Simulation summary

Formula & Space group & System & Functional & Remark & E$_{surf}$ [J/m²] \\
\hline
ordered CdS$_{0.8}$Se$_{0.2}$(11$\bar{2}$0) surface & R3m, No. 160 & 8.5 Å thick film & Stillinger-Weber (force field) & - & 0.88 \\
ordered NbAs$_{0.5}$P$_{0.5}$(010) surface & Imm2, No. 44 & 5.2 Å thick film & DFT (PBE) & - & 2.49 \\
orthorhombic ZnSb(001) surface & Pbca, No. 61 & 4.0 Å thick film & DFT (PBEsol) & - & 0.46 \\
NaMo$_3$S$_3$(0001) surface & P6$_3$/m, No. 176 & 11.1 Å thick film & SevenNet-0+D3(BJ) (machine-learned potential) & - & 1.24 \\
AuAg(010) surface & Pmmn, No. 59 & 6.1 Å thick film & PBE+D3(BJ) & doubtful: it includes the strain energy of another functional's geometry & 1.52 \\
zincblende GaSb(110) surface & F$\bar{4}$3m, No. 216 & 8.8 Å thick film & DFT (PBE) & - & 0.45 \\
WPb2 & P6222 & (0001) surface, 5.1 Å film & optB86b-vdW & doubtful: it includes the strain energy of another functional's geometry & 0.66 \\
FeCoNi & I4mm & (100) surface, 3.7 Å film & r2SCAN meta-GGA & doubtful: it includes the strain energy of another functional's geometry & 2.49 \\
CoNiSi4 & Pmmn & (100) surface, 7.5 Å film & DFT (PBEsol) & - & 1.78 \\
VFe$_2$Co(110) surface & P4/mmm, No. 123 & 6.1 Å thick film & DFT (PBEsol) & doubtful & 2.69 \\
SnO$_2$(0001) surface & P3$_2$21, No. 154 & 10.4 Å thick film & DFT (PBE) & doubtful: it includes the strain energy of another functional's geometry & 0.76 \\
CoAg$_2$Cu(010) surface & C2/m, No. 12 & 6.7 Å thick film & PW91 & doubtful: it includes the strain energy of another functional's geometry & 1.17 \\
InGaPSb(11$\bar{2}$0) surface & R3m, No. 160 & 4.2 Å thick film & DFT (PBEsol) & - & 0.32 \\
w-BN & P63mc & (11-20) surface, 12.7 Å film & non-SCC DFTB+LJ (tight binding) & - & 1.49 \\
TlVO$_3$(010) surface & Pbcm, No. 57 & 5.5 Å thick film & PET-OMAD-S (machine-learned potential) & - & 0.21 \\
RbAsF6 & R-3 & (11-20) surface, 3.8 Å film & DFT (PBEsol) & - & 0.08 \\